Q: What does rev-vdW-DF2 give for adsorbed (CH3)3CNH2 on Ru(0001) (cyclopentadienyl precoverage 1.9 nm⁻²) (slab area 1.59 × 10⁻¹⁴ cm² per cell)?
A: The Bader charge on the adsorbate (net) is 0.06 e, the adsorption-induced work function shift Δφ is -0.47 eV and the highest harmonic wavenumber of the adsorbate is 3313 cm⁻¹.

Task: estimate the rev-vdW-DF2 result for adsorbed SiH3CH3 on NiSi(111) (mixed Ni/Si termination, 2.6 Si/nm² preadsorbed) (slab area 1.16 × 10⁻¹⁴ cm² per cell).
Answer: Bader charge on the adsorbate (net) -0.03 e, adsorption-induced work function shift Δφ -0.09 eV and highest harmonic wavenumber of the adsorbate 3022 cm⁻¹